Li4Ni2Fe5O12 [P21] by r2SCAN+U -> shear modulus 83 GPa, Young's modulus 209 GPa